First-principles data

* W2RhIr (Pmmm): r²SCAN electric field gradient (EFG) V_zz at iridium nuclei -6.65 ×10²¹ V/m², asymmetry parameter of the electric field gradient at Ir 0.39
* Au2 Ca5 Ga2 (Cmce, no. 64), gold-197 Mössbauer spectra: r²SCAN Au Mössbauer ΔE_Q -0.34 mm/s, electric field gradient (EFG) V_zz at gold nuclei -2.98 ×10²¹ V/m², asymmetry parameter of the electric field gradient at Au 0.69